Calculated properties

Task: estimate the GGA-PBE result for tetragonal WNbSi4 (P4/mmm).
Answer: N(E) within ~0.2 eV of EF 0.237 states/eV per atom

Task: estimate the GGA-PBEsol result for cubic CaAu5 (F-43m) (-3% biaxial strain in the (111) plane).
Answer: N(E) within ~0.2 eV of EF 0.346 states/eV per atom, energy difference ΔE with respect to the unstrained lattice 24.85 meV per atom and average in-plane stress (tensile positive) -7.148 GPa

Q: What does GGA-PBE give for monoclinic PdNiGe2 (P21/m) (+4.5% biaxial strain in the (010) plane)?
A: The N(E) within ~0.2 eV of EF is 0.369 states/eV per atom, the energy difference ΔE with respect to the unstrained lattice is 15.31 meV per atom and the average in-plane stress (tensile positive) is 3.778 GPa.

Q: What does GGA-PBE give for orthorhombic Nb2CrN3 (Immm)?
A: The N(E) within ~0.2 eV of EF is 0.523 states/eV per atom, the DOS spin polarization near EF is 38.30 % and the maximum local spin moment is 2.556 Bohr magnetons.

Task: estimate the GGA-PBEsol result for cubic TaMo (Pm-3m).
Answer: N(E) within ~0.2 eV of EF 0.582 states/eV per atom and avg. Fermi velocity vF 8.071 10⁵ m/s

Q: What does GGA-PBE give for heazlewoodite-type trinickel diselenide (-1% biaxial strain in the (0001) plane)?
A: The N(E) within ~0.2 eV of EF is 0.436 states/eV per atom, the energy difference ΔE with respect to the unstrained lattice is 2.460 meV per atom and the average in-plane stress (tensile positive) is -2.450 GPa.

Task: estimate the revTPSS result for Ba3Zr3In2C2 (P-4m2).
Answer: N(E) within ~0.2 eV of EF 0.570 states/eV per atom

Task: estimate the GGA-PBE result for Pt2Hg3Sn (R3m) (on the lattice of Pt2In3Sn).
Answer: N(E) within ~0.2 eV of EF 0.452 states/eV per atom